With DFT (PBEsol), we obtain for Tl2ScYSe4 (space group P2/m) a bulk modulus B of 47 GPa. With SG4, we obtain for Ba2InGaO5 (space group Cm) (+1% biaxial strain in the (001) plane) a V/N of 16.0 Å³ per atom.